Simulation summary

formula  space group  functional  remark  ΔHf [eV atom⁻¹]
Ti2VS2Se4  P3m1  mBEEF  doubtful: it includes the strain energy of another functional's geometry  -0.94